Calculated properties

Compound	Space group	Case	Method	Remark	Result
In2GaTe3	I4/mmm, No. 139	-	PBEsol	-	formation enthalpy -0.26 eV atom⁻¹
NiIn4	R-3m, No. 166	Zn_In defect (12-fold site), 1 in 28	HSE06	-	DOS near E_F (about ±0.4 eV) 0.361 states/eV per atom
(100) CoPt4Ni4 surface	I4/mmm, No. 139	7.9 Å film	PBEsol	-	E_vac − E_F 5.00 eV
Hf3Pt2Se10	C2/m, No. 12	-	PET-MAD-S 1.6+D3(BJ) (machine-learned potential)	-	arithmetic mean of the Voigt and Reuss shear moduli 17.97 GPa; Hill Young's modulus E_H 45.20 GPa; VRH Poisson's ratio 0.258
La2Pt3NiAl4	P-4m2, No. 115	neutral Pt_i defect, 30-atom cell, from the pure elements	r2SCAN+rVV10	-	E_form -0.90 eV
Ga3AlN2As2	Pm	neutral Al-on-As antisite (next to 4 Ga), 32-atom cell, from the pure elements	rMS-RPBEl	doubtful: it includes the strain energy of another functional's geometry	E_form -0.47 eV
(11-20) In4P2AsSb surface	P3m1, No. 156	6.4 Å film	vdW-DF2	-	ionization energy 5.39 eV
LuFeNO	P4/mmm	(110) surface, 6.9 Å film	TM	doubtful: it includes the strain energy of another functional's geometry	surface energy per unit area 1.10 J m-2
V2GaC	P6_3/mmc, No. 194	Ge_Ga defect, 1 in 8	r2SCAN	-	DOS near E_F (about ±0.4 eV) 0.568 states/eV per atom
L12 Ni3Si	-	Pd_Si defect, 1 in 8	PBEsol	-	DOS near E_F (about ±0.4 eV) 0.951 states/eV per atom; DOS spin polarization near E_F -2.05 %; largest on-site spin moment 0.021 Bohr magnetons
Ag2HgBr4	I-42m	(101) surface, 5.4 Å film	TASK	-	conduction band minimum below the vacuum level 3.79 eV
Ca2Pb2Te3S	I4/mmm, No. 139	-	PBEsol	-	S-wave velocity of the polycrystalline material 2.017 km/s; Debye temperature Θ_D from the average sound velocity 213.6 K
Ta2WTiC4	Cmmm, No. 65	neutral V_Ti defect, 32-atom cell	PBEsol	-	DOS near E_F (about ±0.4 eV) 0.328 states/eV per atom
Cd5S2SeTe2	Cm	(010) surface, 6.5 Å film	HSE06	-	conduction band minimum below the vacuum level 3.68 eV
CsCrP2S7	C2, No. 5	Cl_S defect (site 1 of 4), 1 in 28	r2SCAN	-	substitution energy E_sub 0.44 eV
(11-20) BaThSb2 surface	R-3m, No. 166	9.2 Å film	HISS	-	computed E_g^dir 1.027 eV
Cs4Cu3NiAs4	P1	-	r2SCAN	-	Ni–neighbour distance averaged over the 5 closest atoms 2.374 Å
Cd3Zn3Se5Te	Cm, No. 8	neutral V_Cd defect (site 2 of 3), 36-atom cell, from the pure elements	N12	doubtful: it includes the strain energy of another functional's geometry	E_form 2.98 eV
RuIr2Co2	-	(0001) film, about 10 Å thick (on the ordered crystal's own axes), with Ag for the outermost Ir	optB86b-vdW	-	E_vac − E_F 4.79 eV
Sc3Pt2	P-3m1	(10-10) surface, 15.7 Å film	HSE06	-	computed electronic band gap 0.00 eV
HfNb3C4	Cmmm, No. 65	Ta_Nb defect (site 1 of 2), 1 in 12	r2SCAN+D3(BJ)	-	DOS near E_F (about ±0.4 eV) 0.313 states/eV per atom
TiRhPdGa	I-4m2, No. 119	Sn_Ga defect, 1 in 8	PBEsol	-	DOS near E_F (about ±0.4 eV) 0.599 states/eV per atom
InGe6Te8	R-3, No. 148	-	HSE12s	-	DOS near E_F (about ±0.4 eV) 0.310 states/eV per atom
SrScAgTe3	Cmcm, No. 63	-	HSE06	-	computed electronic band gap 1.14 eV